Computed values

GGA-PBE run on SiGe3O8 (P-4m2, #115) (remark: doubtful: the cell and its end members may not have kept one structure) finished: energy of mixing from SiO2 and GeO2 in the Fd-3m structure = 6.527 meV/atom